Calculated properties

nickel platinum germanide (Ni₆PtGe₄) [P3m1]
functional: PET-OMat-S (machine-learned potential)
shear modulus (VRH average): 27.89 GPa
E_VRH: 78.90 GPa
elastic modulus C11: 218.6 GPa
elastic modulus C12: 159.6 GPa
elastic modulus C13: 127.8 GPa
elastic modulus C33: 158.5 GPa

Sr2SnP2 [Immm]
functional: PET-OMAD-S (machine-learned potential)
shear modulus (VRH average): 32.90 GPa
E_VRH: 81.80 GPa
Voigt-Reuss-Hill Poisson ratio ν_VRH: 0.243
polycrystalline P-wave velocity: 4.480 km s⁻¹
polycrystalline transverse sound velocity: 2.610 km s⁻¹
Debye temperature (elastic): 296.9 K

Br1 H1 I1 La1 [P-3m1]
functional: rev-vdW-DF2
shear modulus (VRH average): 15.36 GPa
E_VRH: 37.97 GPa
elastic modulus C11: 75.43 GPa
elastic modulus C12: 17.91 GPa
elastic modulus C13: 8.05 GPa

VPt8 [I4/mmm]
functional: PET-OMat-S (machine-learned potential)
shear modulus (VRH average): 71.53 GPa
E_VRH: 195.3 GPa
elastic modulus C11: 340.4 GPa
elastic modulus C12: 164.4 GPa
elastic modulus C13: 214.4 GPa
elastic modulus C33: 300.6 GPa